Computed values

LuPt₂In intermetallic (P6₃/mmc), compare: mixture; PBEsol; V_PBEsol 19.21 Å³ per atom; formation energy calculated with the PBEsol functional -0.938 eV/atom
Bi₁₂MoSb₁₁Te₃₆ (P1); r2SCAN+rVV10; formation energy -0.2 eV/atom
(010)-oriented In₂SSe surface (Pmn2₁); r2SCAN+rVV10 (remark: perhaps lowered by a distortion); surface formation energy 0.6 J/m^2
Ge₁₆Hf₇O₄₈Os (P2); r2SCAN; average volume per atom 14 Å³ per atom